Computed values

Q: What does r2SCAN+rVV10 give for C5H8N2O4S (space group P21/c)?
A: The H–N nearest-neighbor distance is 1.02 Å, the H–O nearest-neighbor distance is 1.02 Å, the C–H nearest-neighbor distance is 1.08 Å, the C–N nearest-neighbor distance is 1.33 Å and the O–S nearest-neighbor distance is 1.45 Å.

Q: What does DFT (r2SCAN) give for Fe5Al (space group C2/m)?
A: The NN Fe–Fe separation is 2.42 Å and the Fe–Al nearest-neighbor distance is 2.51 Å.

Task: estimate the r2SCAN+rVV10 result for C14H10CuN4O6S2 (space group P-1).
Answer: N–S nearest-neighbor distance 1.70 Å and Cu–O nearest-neighbor distance 1.94 Å

Q: What does DFT (r2SCAN) give for Ni3Cu2Zn2 (space group C2/m)?
A: The Ni–Zn nearest-neighbor distance is 2.46 Å, the NN Ni–Ni separation is 2.48 Å and the Cu–Zn nearest-neighbor distance is 2.52 Å.

Q: What does DFT (r2SCAN) give for Sc2NbRu5Si2 (space group P4/mbm)?
A: The Ru–Si nearest-neighbor distance is 2.34 Å, the Nb–Ru nearest-neighbor distance is 2.66 Å and the Sc–Si nearest-neighbor distance is 2.78 Å.

Task: estimate the DFT (r2SCAN) result for La5Zn4Sn (space group P4/mmm).
Answer: La–Zn nearest-neighbor distance 3.21 Å and La–Sn nearest-neighbor distance 3.42 Å

Task: estimate the r2SCAN+U result for Sr2Np2O7 (space group P21/m).
Answer: Np–O nearest-neighbor distance 1.94 Å and Sr–O nearest-neighbor distance 2.49 Å

Task: estimate the DFT (r2SCAN) result for Ba2CaNpO6 (space group P21/c).
Answer: Np–O nearest-neighbor distance 2.07 Å, Ca–O nearest-neighbor distance 2.32 Å and Ba–O nearest-neighbor distance 2.70 Å

Q: What does DFT (r2SCAN) give for Cs2ZnFe(CN)6 (space group Fm-3m)?
A: The C–N nearest-neighbor distance is 1.17 Å, the Fe–C nearest-neighbor distance is 1.88 Å, the Zn–N nearest-neighbor distance is 2.13 Å and the Cs–N nearest-neighbor distance is 3.69 Å.

Q: What does r2SCAN+rVV10 give for Cr4SnTe8 (space group R-3m)?
A: The Cr–Te nearest-neighbor distance is 2.72 Å and the Sn–Te nearest-neighbor distance is 3.03 Å.

Task: estimate the DFT (r2SCAN) result for Mg2IrZn (space group Pmmn).
Answer: Mg–Zn nearest-neighbor distance 2.69 Å and Ir–Zn nearest-neighbor distance 2.73 Å

Task: estimate the DFT (r2SCAN) result for AgGeO(AsO4) (space group C2/c).
Answer: As–O nearest-neighbor distance 1.69 Å, Ge–O nearest-neighbor distance 1.80 Å and Ag–O nearest-neighbor distance 2.36 Å

Task: estimate the DFT (r2SCAN) result for Zr2VMn3 (space group R-3m).
Answer: V–Mn nearest-neighbor distance 2.55 Å and Zr–Mn nearest-neighbor distance 2.99 Å

Q: What does r2SCAN+U give for LiV2(PO4)3 (space group P21/c)?
A: The P–O nearest-neighbor distance is 1.51 Å, the V–O nearest-neighbor distance is 1.80 Å and the Li–O nearest-neighbor distance is 1.92 Å.

Q: What does DFT (r2SCAN) give for CaPdSn2 (space group P21/m)?
A: The Pd–Sn nearest-neighbor distance is 2.62 Å and the Ca–Pd nearest-neighbor distance is 3.34 Å.

Task: estimate the DFT (r2SCAN) result for PdPtCuAu (space group P4mm).
Answer: Pt–Cu nearest-neighbor distance 2.62 Å, Cu–Au nearest-neighbor distance 2.69 Å and NN Pd–Pd separation 2.79 Å